First-principles data

| Compound | Space group | Case | Method | Remark | Result |
|---|---|---|---|---|---|
| cubic ZrN | Fm3̄m | vacancy-mediated Al diffusion, replacing zirconium, with a zirconium-site vacancy as its partner | RPBE on r²SCAN geometries | not checked against measurements | binding energy of the solute–vacancy pair (positive values mean binding) 0.26 eV |
| GeSi3 | P-4m2 | interstitial Fe, an ordered alloy, with the pure elements as reservoirs | rev-vdW-DF2 with HSE06 band edges | a lower state may be missing; not checked against measurements | formation energy ΔE_f with the Fermi level at the center of the bandgap 1.62 eV; stable charge state q at midgap E_F 0.00 e |
| bare (111) face of copper | - | reaction Ta(NMe2)5 → C10H29N5Ta* + H* (by C-H scission; Ta(NMe2)5 = pentakis(dimethylamido)tantalum) at a full inhibitor layer of acetic acid (bound by AcOH → C2H3O2* + ½ H2; 6.7 per nm²), cell footprint 1.48 nm², gas pressure set to 10 Pa | transition-state theory on r²SCAN+rVV10 | not checked against measurements; a higher saddle may lie on the way; a product has no bond to the surface, and might desorb; assumes that the H is carried off; the inhibitors move aside, over an unknown barrier; with estimated vibrations | lg(r_net / s⁻¹) per site, competing pathways excluded, T = 150 °C -25.8; lg(r_net / s⁻¹) per site, competing pathways excluded, T = 250 °C -21.3; lg(r_net / s⁻¹) per site, competing pathways excluded, T = 350 °C -18.1 |
| Al(CH₃)ClF* → AlClF* + CH₃* on Al-terminated RuAl(100) | - | - | harmonic transition-state theory on RPBE//rev-vdW-DF2 | no saddle, as the path falls straight to the products | log10(k_f/s⁻¹) at 200 °C 3.1; log10(k_f/s⁻¹) at 300 °C 4.9; log10(k_f/s⁻¹) at 400 °C 6.1; lg(k_rev/s⁻¹) at 300 °C, site-normalised, unit coverages 9.8; log10 of the reactive uptake coefficient per gas-surface collision at T = 300 °C -0.4 |
| cubic C | Fd3̄m | negative Frank partial dislocation, 1/3⟨111⟩ partial dislocation, line along ⟨110⟩, fault in the (111) plane, core configuration of lowest energy found, periodic dipoles with 11 Å between cores | r²SCAN | not checked against measurements | minimum bond angle in the dislocation core 90 deg; max. bond angle in the core region 145 deg; minimum relative change in atomic Voronoi volume at the dislocation core, relative to bulk -12.0 %; maximum Voronoi volumetric strain of an atom in the core, relative to bulk 27.9 % |
| N vacancy close to the Si₃N₄/GaN interface for the two polar orientations of GaN | - | 1.5 Å into the amorphous Si3N4 from interface 1, the Ga face, (0001), of GaN against Si3N4, total charge +2, reaction: H in the N vacancy → the vacancy + H on a nearby anion | r²SCAN | one path at one site in one model; not checked against measurements | forward reaction barrier 1.37 eV; E_a,rev 2.14 eV; E_FS − E_IS -0.77 eV |
| B segregated to the (213̄1) twin boundary of hcp Ru | - | A = 0.93 nm² per solute | r²SCAN | not checked against measurements; the host has moments that may be an artifact | FS segregation energy with the solute in its most stable site on either fracture surface, interstitial site in bulk Ru as zero (negative = bound) -1.82 eV |
| monolayer MoS₂ capped with amorphous HfO₂ | - | O atom (bonded to 3 Hf at 2.00 to 2.30 Å; 3.5 Å from the defect's centre; 6.7 Å into the amorphous HfO2 from the interface) at an O vacancy (charge +2; 6.1 Å into the amorphous HfO2 from the interface) in a stack | HSE06 ΔSCF on HSE06+D3(BJ) geometries | atoms' shifts narrowly missed their lab check; one small model of the interface; includes a wider rearrangement of the stack | O 1s core-electron binding energy shift (ΔCEBE), zeroed at the interior average of the amorphous HfO₂ film without the defect 0.42 eV |
| α-quartz SiO₂ | - | Fe-on-Si substitution (Fe_Si), charge 0, spin 2, about C2 symmetry, nucleus: O with 2 Si at 1.61 Å, 4.03 Å from the atom with the most spin, mean of 2 alike | r²SCAN on HSE06 geometries | - | eQV_zz/h at the ¹⁷O nucleus -4.92 MHz; spin-up minus spin-down electron count in the atom's Voronoi cell 0.008 electrons |
| unfunctionalized Cu₂O(111) | - | ordered monolayer of the phosphonic acid C6H6F9O3P (R-PO(OH)2 → RPO3H* + H*, R = 1H,1H,2H,2H-perfluorohexyl, H* on a surface anion), packing density 1.61 molecules/nm², 1 per supercell | r²SCAN+rVV10 on rev-vdW-DF2 geometries | this kind of calculation missed its lab check; such changes were mostly too negative; a non-stoichiometric surface may be more stable; protons moved, so the layer isn't quite the equation's product; includes a rearrangement of the surface | WF shift vs. uncoated substrate (flat-band vacuum-level step) -0.92 eV |
| a-Si₃N₄ surface bearing 4.3 NH₂ groups and 4.3 NH groups per nm² | - | reaction N-H* + MoO2Br2 → N-MoO2Br* + HBr at a full inhibitor layer of acetic acid (bound by AcOH + NH2* → C2H3O2* + NH3; 4.3 per nm²), 1.16 nm² surface unit cell | optB88-vdW//r²SCAN+rVV10 | not checked against measurements; its edge-sharing tetrahedra may be unusually reactive; one patch of a glass that a learned potential made; the slab has a lower form | ΔE‡ relative to the separated reactants 0.49 eV; ΔE‡ (from the adsorbed state) 1.50 eV; inhibitor-induced shift in transition-state energy (inhibited minus uninhibited surface, each at its best site) 1.39 eV; reaction energy with the products still adsorbed, referenced to the separated reactants -0.07 eV; net reaction energy with reactants and products at infinite separation -0.08 eV |
| gas-phase dissociative ionization e⁻ + nPrCOOH → CH3CH2CHC(O)OH + H⁺ + 2 e⁻ | - | parent molecule: butyric acid | B2GP-PLYP-D3(BJ)//ωB97X-D3(BJ) | this method's mean absolute error is over its lab check's limit | thermodynamic threshold (T = 0 K) 17.47 eV |
| bare TiN(100) | - | reaction [C4H7O]* + Mo(cht)(CO)3 → [C4H7O]Mo(cht)(CO)2* + CO (Mo(cht)(CO)3 = tricarbonyl(cycloheptatriene)molybdenum) at a full inhibitor layer of butanal (bound by butanal → C4H7O* + ½ H2; 5.6 per nm²), 1.78 nm² cell | r²SCAN+rVV10 | a spectator ligand has slipped on or left its metal | Mo–O distance of the forming or breaking bond in the activated complex 2.73 Å; Mo–C distance of the forming or breaking bond in the activated complex 3.74 Å |
| ligand exchange in water ([Au(H₂O)₂]⁺ + C₃H₃N₂⁻ ⇄ [Au(C₃H₄N₂)(OH)] + H₂O) | - | ligand, in any protonation state: imidazole | DLPNO-CCSD(T)/CBS//B3LYP-D4 plus ωB97M-V/SMD solvation with no outer waters | the same calculation in ωB97M-V/SMD missed its lab check; the method's mean absolute error on like measurements is 9.5 log units | log10 of the complex formation constant at 25 °C 29.6 |
| Ge(111), with one H on each top Ge atom | - | etch step (*Ge)3GeH + HF(g) + NH3(g) → (*Ge)3GeF + H2(g) + NH3(g) (HF replacing H, with NH3 as the proton's relay), 1.25 nm² cell | HSE06-D3(BJ)//r²SCAN+rVV10 with a ωB97M-V cluster correction | not checked against measurements | total binding energy of the two coadsorbed reactants relative to the free molecules and surface (negative if bound) -0.77 eV; reaction energy ΔE_r (free reactants → free products) -0.31 eV; energy of reaction from infinitely separated reactants to surface-bound products prior to desorption -0.59 eV; total desorption energy of the two gaseous products 0.28 eV |
| gas-phase dissociation Sn(CH2Ph)Cl3⁺ → SnCl3⁺ + CH2Ph | - | - | ωB97M-V//ωB97X-D3(BJ) | not checked against measurements | ΔE of dissociation at 0 K 2.50 eV |